When the etch step *Ga + *OH + HBr(g) → *Ga-Br + H2O(g) (HBr turning OH into H2O) on GaN(0001), with OH on three in four of the top Ga atoms and H2O on the rest (1.05 nm² cell) is calculated with ωB97M-V//r²SCAN+rVV10 (remark: not checked against measurements; other bonds change too; the polar slab has an unscreened field; the surface is metastable, as it has a lower form), the reaction energy (from the separated reactants to the separated products) is -0.49 eV and the reaction energy (from the separated reactants to the adsorbed products, before desorption) is -0.59 eV.

We ran rev-vdW-DF2 on the splitting of surface-bound N₂H₄ into 2 surface-bound NH₂ fragments on the (0001) face of ruthenium already carrying 2.0 CH₂CHCHCH₂ per square nanometer (surface cell area 1.02 nm²) (remark: not checked against measurements) and found that its reaction energy (each species adsorbed separately) is -1.89 eV.